DFT results

DFT-r2SCAN predicts that CuRh<sub>2</sub>Mo in Pmmn has a bulk modulus K of 260 GPa. DFT-r2SCAN gives SrMgPdZn2 in Imm2 a bulk modulus K of 54 GPa. DFT-r2SCAN gives Pt<sub>2</sub>Pd<sub>3</sub>Co<sub>3</sub> in Cmmm a bulk modulus K of 202 GPa. r2SCAN+rVV10 gives TiTaS4 in C2/m a bulk modulus K of 46 GPa. DFT-r2SCAN gives SnAu<sub>3</sub>Mg<sub>2</sub> in P4/mmm a bulk modulus K of 90 GPa. r2SCAN+rVV10 predicts that Sn<sub>2</sub>AgTe<sub>4</sub> in R-3m has a bulk modulus K of 37 GPa. DFT-r2SCAN gives Co<sub>2</sub>YGeP in I4mm a bulk modulus K of 142 GPa. DFT-r2SCAN predicts that Fe<sub>2</sub>AsTe<sub>3</sub> in Pm has a bulk modulus K of 81 GPa. DFT-r2SCAN predicts that In<sub>2</sub>RhRuLa<sub>6</sub> in R-3 has a bulk modulus K of 50 GPa. DFT-r2SCAN predicts that Ru<sub>2</sub>Y<sub>5</sub>O<sub>12</sub> in C2/m has a bulk modulus K of 172 GPa. DFT-r2SCAN gives Nb<sub>4</sub>KO<sub>5</sub>F in P4/mmm a bulk modulus K of 161 GPa. DFT-r2SCAN predicts that Ir<sub>5</sub>Y<sub>2</sub>B<sub>2</sub> in R-3m has a bulk modulus K of 231 GPa.